MgCd4S5 (I-4) | r2SCAN+rVV10 | lattice thermal conductivity κa at 300 K from r2SCAN BTE calculations 7.32 W/(m·K) | κph(300 K) parallel to b from the Peierls–Boltzmann equation at the r²SCAN level 7.32 W/(m·K) | lattice thermal conductivity along [001] at 300 K obtained by solving the BTE with r2SCAN force constants 5.81 W/(m·K) | phonon mean free path at 50% cumulative lattice thermal conductivity at 300 K (BTE, r2SCAN) 188.5 nm | isotopically pure average lattice thermal conductivity at 300 K (r2SCAN, BTE) 6.95 W/(m·K) | four-phonon scattering fraction for heat-carrying modes at 300 K from the Boltzmann transport equation with r2SCAN 21.7 %
orthorhombic Be2PH (Pmc21) | TASK | computed Eg^dir − Eg (TASK) 0.09 eV